{"compound": "[Ge(C2H2O3)(OH)3]⁻ in aqueous solution", "system": "trigonal bipyramidal, singlet, ligand bound by 1 alcohol O and 1 carboxyl O; ligand, in any protonation state: glycolate", "method": "ωB97M-V/SMD//B3LYP-D4 with no outer waters", "intrinsic atomic orbital (IAO) charge of the Ge atom [e]": 1.71, "intrinsic atomic orbital charge on the glycolate ligand [e]": -1.20, "IAO group charge averaged over the hydroxide ligands [e]": -0.50, "IAO partial charge of the most positively charged hydrogen atom [e]": 0.404}